When Y2I3 (space group C2/m, no. 12) is calculated with vdW-DF3-opt2, the V/N is 36 A^3/atom.
When La4Bi3Te (space group R-3m) is calculated with r²SCAN+rVV10, the V/N is 36 A^3/atom.
We ran r²SCAN on Cu2BeSiTe4 (space group I-4, no. 82) and found that its V/N is 25 A^3/atom.
We ran r²SCAN on TlNi3S3 (space group P6_3/m, no. 176) and found that its V/N is 19 A^3/atom.
When NaCeFe4As4 (space group P4/mmm, no. 123) is calculated with r²SCAN, the V/N is 19 A^3/atom.
When ScHf4NbSi4 (space group Pm, no. 6) is calculated with r²SCAN, the V/N is 18 A^3/atom.
When Nb3Se2 (space group I4/mmm, no. 139) is calculated with r²SCAN+rVV10, the V/N is 20 A^3/atom.
When Nb2Co4P3 (space group P-62m, no. 189) is calculated with r²SCAN, the V/N is 12 A^3/atom.